{"compound": "Cs₃Tl₂GaO₆", "space_group": "C2/m", "system": "(010)-plane biaxial strain: +0.75%", "method": "r²SCAN", "mean atomic volume [Å³ per atom]": 17.2}
{"compound": "LiLaS₂", "space_group": "R-3m", "method": "GGA-PBEsol", "remark": "without LO-TO splitting", "highest optical phonon frequency at Γ [1/cm]": 276}
{"compound": "Ga4AlN3As2", "space_group": "Cm", "system": "on the lattice of In4AlN3As2", "method": "GGA-PBEsol", "remark": "doubtful: a control may not isolate what it is meant to, or may not be quite as described", "mean density of states in a window of roughly ±0.2 eV centred on EF [states/eV per atom]": 0.108}
{"compound": "InGaAl₅Sb₇", "space_group": "R3m", "method": "HSE06", "bulk modulus [GPa]": 54}
{"compound": "KP₃O₈", "space_group": "C2/m", "method": "r²SCAN", "optical absorption threshold at 10 per micron [eV]": 7.600, "reflectivity at 589 nm [%]": 5.652, "real refractive index (589 nm)": 1.624, "absorption index k at 589 nm": 0.000, "real refractive index (193 nm)": 1.850, "absorption index k at 193 nm": 0.033}
{"compound": "C₁₀H₈N₂O₂Se", "space_group": "P-1", "method": "rVV10", "remark": "doubtful", "electron effective mass [m0]": 3.88}
{"compound": "LiLuO2", "space_group": "I41/amd", "system": "-0.75% biaxial strain in the (110) plane", "method": "HSE06", "mean atomic volume [Å³ per atom]": 12.0}
{"compound": "RuAgF₆", "space_group": "R-3", "system": "+1.2% uniaxial deformation along [0001]", "method": "PBEsol0", "maximum site-projected spin moment [μB]": 2.254}
{"compound": "Nb2CoAl3", "space_group": "R-3m", "method": "GGA-PBEsol", "bulk modulus [GPa]": 171}
{"compound": "BaIrPtO₆", "space_group": "P312", "method": "HSE06", "magnetization M [μ_B/atom]": 0.33}
{"compound": "Ru5Ir", "space_group": "Cmmm", "method": "LDA", "mean density of states in a window of roughly ±0.2 eV centred on EF [states/eV per atom]": 0.982}
{"compound": "C10H5ClO3", "space_group": "P-1", "system": "at 4 GPa", "method": "r²SCAN+D3(BJ)-ATM", "remark": "doubtful", "harmonic average of the effective mass of holes over crystal directions [m0]": 6.927}
{"compound": "TaGe2", "space_group": "Pnma", "system": "on the lattice of MoGe2", "method": "HSE12", "mean density of states in a window of roughly ±0.4 eV centred on EF [states/eV per atom]": 0.332}
{"compound": "LaYIr₂Zn", "space_group": "Pmmn", "system": "at 6 GPa", "method": "GGA-PBEsol", "mean density of states in a window of roughly ±0.4 eV centred on EF [states/eV per atom]": 0.572}
{"compound": "TlAlPo₂", "space_group": "I4/mcm", "system": "(001)-plane biaxial strain: +4.5%", "method": "LDA", "strain energy Es [meV atom⁻¹]": 19.32, "half-trace of the in-plane stress tensor (compression negative) [GPa]": 2.057}
{"compound": "spinel nickel germanate", "method": "SCAN", "maximum site-projected spin moment [μB]": 1.671, "measured": "ordered moment 2.2 μB (spinel, for Ni, neutron diffraction)"}